Relaxed structures from a DFT study of an adlayer of CH3O on Rh(100)

They can include metastable forms and reference structures, such as a clean host or a free molecule. Learned potentials proposed many of the starting structures, and made any amorphous part.

A slab (C14H42O14Rh80), relaxed in rev-vdW-DF2 with the first 48 atoms held:
150
Lattice="10.7803 0 0 0 10.7803 0 0 0 25" pbc="T T F"
Rh 0 0 6
Rh 2.695 0 6
Rh 5.39 0 6
Rh 8.085 0 6
Rh 0 2.695 6
Rh 2.695 2.695 6
Rh 5.39 2.695 6
Rh 8.085 2.695 6
Rh 0 5.39 6
Rh 2.695 5.39 6
Rh 5.39 5.39 6
Rh 8.085 5.39 6
Rh 0 8.085 6
Rh 2.695 8.085 6
Rh 5.39 8.085 6
Rh 8.085 8.085 6
Rh 1.347 1.347 7.906
Rh 4.043 1.347 7.906
Rh 6.738 1.347 7.906
Rh 9.433 1.347 7.906
Rh 1.347 4.043 7.906
Rh 4.043 4.043 7.906
Rh 6.738 4.043 7.906
Rh 9.433 4.043 7.906
Rh 1.347 6.738 7.906
Rh 4.043 6.738 7.906
Rh 6.738 6.738 7.906
Rh 9.433 6.738 7.906
Rh 1.347 9.433 7.906
Rh 4.043 9.433 7.906
Rh 6.738 9.433 7.906
Rh 9.433 9.433 7.906
Rh 0 0 9.811
Rh 2.695 0 9.811
Rh 5.39 0 9.811
Rh 8.085 0 9.811
Rh 0 2.695 9.811
Rh 2.695 2.695 9.811
Rh 5.39 2.695 9.811
Rh 8.085 2.695 9.811
Rh 0 5.39 9.811
Rh 2.695 5.39 9.811
Rh 5.39 5.39 9.811
Rh 8.085 5.39 9.811
Rh 0 8.085 9.811
Rh 2.695 8.085 9.811
Rh 5.39 8.085 9.811
Rh 8.085 8.085 9.811
Rh 1.361 1.34 11.747
Rh 9.446 1.34 11.677
Rh 4.031 1.358 11.721
Rh 6.747 1.375 11.703
Rh 1.365 4.04 11.708
Rh 4.044 4.021 11.697
Rh 9.449 4.023 11.723
Rh 6.733 4.062 11.696
Rh 6.746 6.712 11.714
Rh 1.333 6.755 11.702
Rh 4.043 9.413 11.678
Rh 4.052 6.726 11.783
Rh 9.437 6.783 11.754
Rh 1.353 9.414 11.8
Rh 6.727 9.398 11.758
Rh 9.438 9.456 11.797
Rh 8.102 5.352 13.531
Rh 5.382 10.751 13.487
Rh 7.989 0.014 13.612
Rh 0.01 2.704 13.573
Rh 2.743 2.674 13.619
Rh 5.366 2.683 13.62
Rh 8.085 2.705 13.571
Rh 2.697 5.342 13.582
Rh 5.388 5.378 13.594
Rh 10.774 5.452 13.582
Rh 2.644 7.984 13.635
Rh 2.734 0.018 13.687
Rh 5.378 8.067 13.662
Rh 10.743 8.11 13.688
Rh 8.072 8.158 13.71
Rh 0.075 10.766 13.678
O 9.286 3.936 14.914
O 0.829 1.45 15.016
O 7.032 1.529 14.963
O 1.317 4.717 14.996
O 3.997 6.944 14.994
O 9.378 0.146 15.053
O 4.242 0.609 15.055
O 8.301 6.641 15.101
O 2.606 9.362 15.11
O 5.776 4.098 15.184
O 6.694 8.961 15.191
O 3.167 3.009 15.536
O 0.13 7.342 15.57
H 6.346 6.686 15.79
H 9.164 9.092 15.914
H 0.705 9.525 15.874
H 7.225 5.173 15.95
C 7.32 6.249 16.033
H 4.817 9.643 15.97
C 1.739 9.505 16.209
C 9.291 10.136 16.206
C 4.543 10.659 16.228
C 0.318 1.724 16.309
C 7.34 1.796 16.322
H 10.013 1.812 16.279
C 9.297 4.232 16.314
C 1.56 5.143 16.319
H 4.199 4.715 16.404
H 9.528 5.292 16.431
H 1.508 6.231 16.359
C 3.956 7.218 16.4
H 8.418 1.815 16.498
C 5.201 4.297 16.462
H 2.516 1.362 16.627
H 0.76 2.673 16.629
H 6.919 2.765 16.599
H 2.539 4.769 16.626
H 3.978 8.293 16.583
C 6.766 8.866 16.615
H 5.381 0.384 16.713
C 3.091 2.284 16.715
H 1.964 10.431 16.748
H 10.05 3.639 16.83
H 8.335 4.013 16.786
H 3.041 6.823 16.844
H 8.449 10.484 16.808
H 4.804 6.739 16.9
H 9.297 7.447 16.906
C 10.393 7.477 16.872
H 7.709 8.429 16.947
H 1.886 8.677 16.913
H 10.178 10.251 16.865
H 3.717 10.644 16.946
H 0.582 0.94 17.046
H 6.907 1.031 16.98
H 5.156 3.35 17.006
H 0.811 4.723 17.004
H 5.953 8.273 17.042
H 4.083 2.009 17.107
H 5.835 4.969 17.066
H 7.623 6.503 17.063
H 6.705 9.865 17.059
H 10.721 8.395 17.396
H 2.609 2.901 17.505
H 10.748 6.632 17.492
O 0.392 10.308 18.5
H 9.805 1.004 19.054
C 10.199 10.771 19.344
H 9.3 10.102 19.39
H 10.556 0.094 20.395

A slab (C14H42O14Rh80), relaxed in rev-vdW-DF2 with the first 48 atoms held:
150
Lattice="10.7803 0 0 0 10.7803 0 0 0 25" pbc="T T F"
Rh 0 0 6
Rh 2.695 0 6
Rh 5.39 0 6
Rh 8.085 0 6
Rh 0 2.695 6
Rh 2.695 2.695 6
Rh 5.39 2.695 6
Rh 8.085 2.695 6
Rh 0 5.39 6
Rh 2.695 5.39 6
Rh 5.39 5.39 6
Rh 8.085 5.39 6
Rh 0 8.085 6
Rh 2.695 8.085 6
Rh 5.39 8.085 6
Rh 8.085 8.085 6
Rh 1.347 1.347 7.906
Rh 4.043 1.347 7.906
Rh 6.738 1.347 7.906
Rh 9.433 1.347 7.906
Rh 1.347 4.043 7.906
Rh 4.043 4.043 7.906
Rh 6.738 4.043 7.906
Rh 9.433 4.043 7.906
Rh 1.347 6.738 7.906
Rh 4.043 6.738 7.906
Rh 6.738 6.738 7.906
Rh 9.433 6.738 7.906
Rh 1.347 9.433 7.906
Rh 4.043 9.433 7.906
Rh 6.738 9.433 7.906
Rh 9.433 9.433 7.906
Rh 0 0 9.811
Rh 2.695 0 9.811
Rh 5.39 0 9.811
Rh 8.085 0 9.811
Rh 0 2.695 9.811
Rh 2.695 2.695 9.811
Rh 5.39 2.695 9.811
Rh 8.085 2.695 9.811
Rh 0 5.39 9.811
Rh 2.695 5.39 9.811
Rh 5.39 5.39 9.811
Rh 8.085 5.39 9.811
Rh 0 8.085 9.811
Rh 2.695 8.085 9.811
Rh 5.39 8.085 9.811
Rh 8.085 8.085 9.811
Rh 1.346 1.344 11.733
Rh 6.746 1.364 11.724
Rh 9.44 1.374 11.7
Rh 4.044 4.004 11.71
Rh 6.75 4.049 11.691
Rh 4.043 6.723 11.75
Rh 6.719 6.706 11.7
Rh 9.416 6.722 11.746
Rh 1.34 6.752 11.681
Rh 4.037 9.433 11.689
Rh 6.715 9.43 11.743
Rh 9.422 9.407 11.699
Rh 4.046 1.329 11.766
Rh 1.337 4.045 11.774
Rh 9.454 4.029 11.785
Rh 1.351 9.428 11.777
Rh 5.383 5.395 13.549
Rh 8.142 2.646 13.632
Rh 2.705 2.674 13.602
Rh 5.386 2.672 13.646
Rh 2.729 5.375 13.586
Rh 8.098 5.404 13.594
Rh 2.631 8.004 13.601
Rh 5.347 8.046 13.591
Rh 8.064 8.178 13.594
Rh 10.728 8.155 13.584
Rh 5.386 10.725 13.62
Rh 0.036 10.776 13.574
Rh 8.133 10.776 13.565
Rh 2.629 0.068 13.713
Rh 0.01 2.627 13.69
Rh 10.741 5.445 13.718
O 6.826 1.596 14.92
O 1.396 4.834 15.006
O 6.571 9.296 14.972
O 9.489 0.247 15.123
O 4.124 0.557 15.124
O 8.118 4.068 15.136
O 8.035 6.787 15.099
O 3.916 6.967 15.053
O 2.484 9.35 15.063
O 5.486 4.119 15.15
O 10.635 6.997 15.296
O 3.031 2.939 15.488
O 0.173 2.587 15.637
H 6.073 7.078 15.64
H 0.529 9.17 15.591
H 9.95 4.418 16.028
H 6.754 5.49 15.976
C 6.967 6.551 15.982
H 9.267 9.169 15.969
C 1.515 9.248 16.061
H 4.465 9.597 16.155
H 2.065 1.31 16.333
C 6.871 1.88 16.313
C 8.892 4.339 16.281
C 9.438 10.206 16.267
C 4.19 10.624 16.348
C 1.516 5.12 16.373
C 6.681 9.269 16.401
H 7.018 2.942 16.49
C 5.011 4.205 16.476
C 3.891 7.204 16.464
C 2.621 2.211 16.6
H 4.139 4.852 16.551
H 1.452 6.191 16.57
C 10.173 7.155 16.623
H 1.712 8.339 16.645
H 2.47 4.716 16.72
H 8.547 5.263 16.748
H 9.13 7.474 16.689
H 3.732 8.258 16.693
H 7.606 8.771 16.688
H 7.693 1.32 16.774
H 5.923 1.59 16.774
H 9.473 1.746 16.831
C 10.521 2.064 16.842
H 1.551 10.105 16.774
H 6.703 10.291 16.781
H 10.364 10.286 16.843
H 4.745 3.219 16.856
H 0.724 4.599 16.929
H 3.091 6.64 16.945
H 4.83 6.881 16.93
H 5.858 8.736 16.884
H 8.637 10.549 16.931
H 3.252 10.657 16.91
H 4.941 0.307 16.997
H 8.748 3.538 17.013
H 7.231 6.869 17.007
H 5.804 4.604 17.139
H 0.373 1.223 17.218
H 3.488 1.918 17.216
H 10.26 6.213 17.175
H 0.003 7.892 17.168
H 1.985 2.819 17.26
H 10.632 2.841 17.631
O 1.47 0.228 18.441
H 0.617 9.177 18.979
C 0.737 10.245 19.308
H 10.476 10.632 19.458
H 1.19 10.202 20.325
